{"formula": "RhPdBi4", "sg": "P4/mmm", "xc": "r2SCAN+rVV10", "Rh–Bi nearest-neighbor distance [Å]": 2.88, "Pd–Bi nearest-neighbor distance [Å]": 2.93}
{"formula": "SnWO4", "sg": "P21/c", "case": "119Sn Mössbauer spectrum", "xc": "r²SCAN", "δ(Sn) relative to CaSnO3 or SnO2 [mm/s]": 3.75, "quadrupole splitting ΔEQ of Sn [mm/s]": 1.36, "principal EFG component Vzz at the Sn site [×10²¹ V/m²]": -16.4, "EFG asymmetry (Sn)": 0.12}
{"formula": "Ba2Cu3O6", "sg": "P2/m", "xc": "r²SCAN", "valence-band hole effective mass at an angle of 10° to c [m₀]": 1.8, "hole effective mass at 10° from the normal to the bc plane [m₀]": 6.5}
{"formula": "MgCuAg2", "sg": "I-4m2", "xc": "r²SCAN", "electronic density of states at the Fermi level N(EF) [per eV per atom]": 0.28}
{"formula": "BaIr2GeP", "sg": "I4mm", "xc": "r²SCAN", "stiffness matrix element C11 [GPa]": 218, "stiffness matrix element C12 [GPa]": 82.7, "stiffness matrix element C13 [GPa]": 53.2, "stiffness matrix element C33 [GPa]": 107, "stiffness matrix element C44 [GPa]": 34.3, "stiffness matrix element C66 [GPa]": 105}
{"formula": "MnRu2As", "sg": "Fm-3m", "xc": "r²SCAN", "N_3d(EF) of Mn in states/(eV·Mn atom)": 0.34, "N_4d(EF) of Ru in states/(eV·Ru atom)": 0.56, "N_4s(EF) of As in states/(eV·As atom)": 0.074, "N_4p(EF) of As in states/(eV·As atom)": 0.079}
{"formula": "CaScFe2Si2C", "sg": "Cm", "xc": "r²SCAN", "μ0M [T]": 0.020, "electron spin polarisation at εF [%]": 35}
{"formula": "WMnFe", "sg": "Imma", "xc": "r²SCAN", "theoretical band gap in the presence of spin-orbit coupling [eV]": 0.00}